First-principles data

Task: estimate the PET-OMat-S (machine-learned potential) result for Ir₃PtPd₃Al (C2/c).
Answer: G_Hill 94.00 GPa, VRH-averaged elastic modulus E 248.4 GPa, νH 0.322, polycrystalline longitudinal elastic wave velocity vl 4.766 km s⁻¹, vt (polycrystal) 2.445 km s⁻¹ and Debye temperature from elastic wave velocities 332.4 K

Q: What does r²SCAN+rVV10 give for InScBrI₃ (P1)?
A: The crystallographic density Dx is 4.375 g/cm3, the ⟨dNN⟩ is 2.779 Å, the a is 5.849 Å, the cell parameter along the b axis is 6.705 Å, the lattice parameter c is 7.394 Å and the ⟨dNN⟩ (In site, 2-fold coordination) is 3.369 Å.

Q: What does r²SCAN+D3(BJ) give for HfTaSnSe₆ (Cm) (at p = 4.5 GPa)?
A: The volume per atom is 22.4 Å³/atom.

Task: estimate the rVV10 result for C₂₀H₂₈Br₂O₄ (P2₁/c) (at p = 4 GPa) (remark: doubtful).
Answer: average electron effective mass 4.79 m₀

Q: What does mBJ give for C₁₂H₁₀Cl₂HgN₂O₄ (P1̄) (remark: doubtful)?
A: The hole effective mass (harmonic mean over directions) is 2.734 m₀.

Task: estimate the rigid-ion Morse (force field) result for SrCaSn2O6 (Pmn21).
Answer: volume per atom 12.9 Å³/atom

Task: estimate the MACE-MPA-0 (machine-learned potential) result for BaZnC₂O₆ (R3̄m).
Answer: G_Hill 25.09 GPa, VRH-averaged elastic modulus E 67.65 GPa, C11 161.3 GPa, C12 77.13 GPa, C13 39.96 GPa and C33 83.83 GPa

Task: estimate the r²SCAN result for Mn2AgSnS4 (I-4).
Answer: crystallographic density Dx 4.112 g/cm3, ⟨dNN⟩ 2.442 Å, a 5.689 Å, lattice parameter c 11.60 Å and ⟨dNN⟩ (S site, 4-fold coordination) 2.482 Å